[r2SCAN] wurtzite ZnSe: computed energy band gap = 1.95 eV [experiment: band gap = 2.8 eV (wurtzite, 0 K, direct)]
[PBEsol] calcium germanide CaGe2 in I4/mmm, no. 139: DOS near EF (about ±0.2 eV) = 0.489 states/eV per atom, average Fermi velocity = 5.914 10⁵ m/s